| crystal | case | functional | remark | result |
|---|---|---|---|---|
| initially clean α-Al$_2$O$_3$(1$\bar{1}$02) surface after adsorption of 8.2 HF molecules per nm² | reaction HF(g) → HF(surface, split or whole), 1.22 nm² surface cell | rev-vdW-DF2//r²SCAN+rVV10 | not checked against measurements | mean ΔE$_{rxn}$ from zero up to this coverage -2.01 eV; coverage-averaged reaction energy, 6.6 nm⁻² → this coverage -1.93 eV |
| S-covered ZrN(100) at a coverage of 1.2 S atoms/nm², starting from the clean surface | reaction S(g) → S(surface), 0.84 nm² surface cell | r²SCAN+rVV10 | not checked against measurements | mean ΔE$_{rxn}$ from zero up to this coverage -5.09 eV |